First-principles data

* TaNb3As4Se4 (No. 5), at 5 GPa: r2SCAN DOS near EF (about ±0.4 eV) 0.544 states/eV per atom
* intermetallic Cu4Cd3PbBi4 (No. 215): vdW-DF3-opt1 DOS near EF (about ±0.4 eV) 0.345 states/eV per atom
* Co6Ga5Ge (Cmmm), no spin: PBEsol DOS near EF (about ±0.4 eV) 0.702 states/eV per atom, energy difference ΔE relative to the calculation started from ferromagnetic (FM) order 11.38 meV per Co atom
* intermetallic Hf6Co4Cu5Au (No. 38): OFR2 DOS near EF (about ±0.4 eV) 0.710 states/eV per atom
* cobalt platinum palladium silicide (Co2Pt5Pd3Si5) (No. 160): r2SCAN DOS near EF (about ±0.4 eV) 0.488 states/eV per atom, spin polarization near the Fermi level -14.18 %, maximum site-projected spin moment 1.755 μ_B
* TiTa2NbS8 (P2/m): HSE06+D3(BJ) DOS near EF (about ±0.4 eV) 0.347 states/eV per atom
* PbSi6C3Ge4 (Imm2): r2SCAN DOS near EF (about ±0.4 eV) 0.177 states/eV per atom
* TiCoSi (Pnma), -1.6% biaxial strain in the (001) plane: r2SCAN DOS near EF (about ±0.4 eV) 0.712 states/eV per atom, ΔE vs. the undeformed cell 7.174 meV per atom, ⟨σ∥⟩ (tension positive) -5.410 GPa
* intermetallic Ni2AgPb (No. 123): r2SCAN DOS near EF (about ±0.4 eV) 0.600 states/eV per atom, Hill shear modulus 32.94 GPa, Hill Young's modulus EH 91.16 GPa, highest Γ-point phonon frequency of the simulation cell 191.5 cm-1, energy difference ΔE with respect to the I4/mmm phase 36.58 meV per atom, Poisson's ratio νH in the Hill approximation 0.384
* Ba2SrFe3O9 (P-3m1), +2.25% shear strain between [11-20] and [1-100]: TM (remark: doubtful: the cells may differ in a second way, such as a distortion that only some of them made, so their differences needn't come from the stated change) DOS near EF (about ±0.4 eV) 0.247 states/eV per atom, spin polarization near the Fermi level -26.95 %, maximum site-projected spin moment 3.003 μ_B
* cobalt hafnium germanide (Co6HfGe4) (No. 187): HSE06 DOS near EF (about ±0.4 eV) 0.293 states/eV per atom
* RuW3Ni2Ag2Al8 (No. 69): LDA DOS near EF (about ±0.4 eV) 0.443 states/eV per atom